Simulation summary

DFT (PBE) gives tetragonal Ba₂ZrTiO₆ [P4/mmm] (under biaxial strain of +3% in the (110) plane) a computed smallest valence-to-conduction band gap at the same k-point of 2.122 eV.
LAK predicts that trigonal GaAl₂B₃N₆ [P3m1] (pressurized to 6 GPa) has a computed smallest valence-to-conduction band gap at the same k-point of 2.492 eV.
GLLB-SC predicts that orthorhombic ScB₂N₃ [Cmcm] (pressurized to 4 GPa) has a computed smallest valence-to-conduction band gap at the same k-point of 3.621 eV.
DFT (PBE) predicts that AlTi2VO8 [I-4] has a computed smallest valence-to-conduction band gap at the same k-point of 1.496 eV.
DFT-LDA gives trigonal AlInN₂ [P3m1] a computed smallest valence-to-conduction band gap at the same k-point of 0.704 eV. In the lab, Al0.5In0.5N (alloy, wurtzite, P63mc) shows an optical gap of 2.56 eV (film, sputtered on sapphire, degenerate n-type 10^20-10^21 cm-3, Burstein-Moss shifted).
MS2 predicts that a free-standing 2D crystal of Bi₂Te₃ (strained -0.5% along both in-plane axes) has a computed smallest valence-to-conduction band gap at the same k-point of 1.310 eV.
HSE06@PBE predicts that SrGa2Se4 [Cccm] (+1.2% biaxial strain in the (010) plane) has a computed smallest valence-to-conduction band gap at the same k-point of 2.894 eV.
PBE+D3(BJ) gives Al2AsP [P-4m2] (+3% uniaxial strain along [001], other dimensions held) a computed smallest valence-to-conduction band gap at the same k-point of 1.528 eV.